Computed values

- ferroelectric orthorhombic HfO2, Zr–vacancy defect pair (Zr_Hf–V_O), charge +1, spin 1/2, on the O site with 3 Hf at a mean 2.10 Å, about C1 symmetry, nucleus: Hf with 7 O at 2.04 to 2.26 Å, 6.43 Å from the atom with the most spin: r²SCAN on HSE06 geometries (remark: the electron may be partly the host's own) spin-up minus spin-down electron count in the atom's Voronoi cell 0.005 electrons